Computed values

When Cu3PdZr4 (Pmm2) is calculated with r²SCAN (remark: the magnetic order is undecided), the total magnetic moment per atom is 0.00 μ_B/atom.
When Ni4LaSi (Cmmm) is calculated with LDA, the total magnetic moment per atom is 0.00 μ_B/atom.
When Ni15CrSi24 (P3m1) is calculated with r²SCAN, the total magnetic moment per atom is 0.00 μ_B/atom.
When ReCo2Te4 (C2/m) is calculated with r2SCAN+rVV10, the total magnetic moment per atom is 0.00 μ_B/atom.
We ran r2SCAN+rVV10 on TiCuNaS3 (Pnma) and found that its total magnetic moment per atom is 0.00 μ_B/atom.
We ran r2SCAN+rVV10 on Sc3NaSe4 (R-3m) and found that its total magnetic moment per atom is 0.00 μ_B/atom.
We ran r²SCAN on Y2SbS (Pnma) and found that its total magnetic moment per atom is 0.00 μ_B/atom.
We ran r²SCAN on Mn2Al3Si2 (Cm) and found that its total magnetic moment per atom is 0.00 μ_B/atom.